Calculated properties

A neutral native O interstitial (O$_\text{i}$) in Ba$_3$Bi$_4$O$_{12}$ in Im$\bar{3}$ (38-atom supercell) was studied in DFT (PBEsol), where its average DOS within approximately ±0.4 eV of the Fermi level equals 0.096 states/eV per atom.
Within rev-vdW-DF2, Li$_2$Y$_2$IBr$_7$ in Cm is found to have a ΔH$_{mix}$ relative to LiYI$_4$ (P2/m) and LiYBr$_4$ (P2/m) of 4.022 meV atom⁻¹.